Simulation summary

Crystal & Symmetry & Case & Functional & Remark & Result \\
\hline
Ga3AlAs4 & Pmm2 & neutral As-on-Al antisite, 32-atom cell, from the pure elements & PET-OMat-S (machine-learned potential) & - & formation energy 2.18 eV \\
AuCuSi & F$\bar{4}$3m, No. 216 & - & r²SCAN & - & density of states within about 0.2 eV of the Fermi level 0.348 states/eV per atom; mean Fermi velocity 11.58 10⁵ m/s \\
AlNbO$_7$Sc$_2$ & Cm, No. 8 & (010) surface plane, 13.3 Å film & HSE & - & mean distance to the nearest neighbour 1.842 Å; distance between the film's outermost nuclei 12.32 Å; shortest distance between two atoms 1.748 Å \\
GeSi$_{12}$Sn & R3m, No. 160 & neutral vacancy on the Si sublattice (VSi) (site 8 of 12), 56-atom cell & r²SCAN & - & mean outward shift of the defect site's first shell of neighbours -0.146 Å; largest shift of a host atom 0.437 Å \\
La$_3$Zn$_2$ & I4/mmm, No. 139 & (110) surface plane, 7.9 Å film & HSE & doubtful: it includes the strain energy of another functional's geometry & surface energy 0.78 J/m2 \\
Ba3Ge2Te6 & I4/mmm & neutral N interstitial, 33-atom cell & LDA & doubtful: the average over energy may be far from the value at the Fermi level itself, and can even change the other way & density of states within about 0.4 eV of the Fermi level 0.327 states/eV per atom \\
pyrite-type SnO2 & Pa-3 & H substituting for O, 1 in 16 & r²SCAN & - & substitution energy 4.69 eV \\
mercury telluride & F$\bar{4}$3m, No. 216 & Sb on the Hg site (SbHg), 25% Sb & GGA-PBEsol & doubtful: two programs disagree under PBEsol & refractive index at 589 nm 2.711; extinction coefficient at 589 nm 1.741 \\